{"formula": "AgCl₂Li", "sg": "No. 122", "xc": "TASK", "hole mass (harmonic mean over directions) [m_e]": 4.423}
{"formula": "As₂CaSi", "sg": "No. 122", "xc": "TPSS", "hole mass (harmonic mean over directions) [m_e]": 0.268}
{"formula": "CIn₂S", "sg": "No. 122", "xc": "OFR2", "hole mass (harmonic mean over directions) [m_e]": 0.171}
{"formula": "AsBiMg₂Na₂", "sg": "No. 99", "xc": "TASK", "remark": "doubtful", "hole mass (harmonic mean over directions) [m_e]": 0.474}
{"formula": "Li₂SSnTe₃Zn", "sg": "No. 8", "xc": "HISS", "remark": "doubtful", "hole mass (harmonic mean over directions) [m_e]": 0.607}
{"formula": "ordered ZrS₀.₅Se₁.₅", "sg": "No. 164", "xc": "BEEF-vdW", "hole mass (harmonic mean over directions) [m_e]": 0.294, "shear modulus (Hill average) [GPa]": 14.66, "Young's modulus (Hill average) [GPa]": 35.86, "elastic constant C11 [GPa]": 101.7, "elastic constant C12 [GPa]": 19.85}
{"formula": "ordered NiZr₀.₅Ti₀.₅O₃", "sg": "No. 146", "xc": "GGA-PBEsol", "remark": "doubtful", "hole mass (harmonic mean over directions) [m_e]": 1.829}
{"formula": "Cd2Mg2SeS3", "sg": "C2", "xc": "GGA-PBEsol", "hole mass (harmonic mean over directions) [m_e]": 0.496, "shear modulus (Hill average) [GPa]": 17.01, "Young's modulus (Hill average) [GPa]": 46.39, "Poisson's ratio (Hill average)": 0.363, "longitudinal speed of sound in a polycrystal [km/s]": 4.557}